DFT results

Formula & Symmetry & Theory & Electron band mass [m0] \\
\hline
AlCa2NbO6 & I4/m & DFT (LDA) & 1.36 \\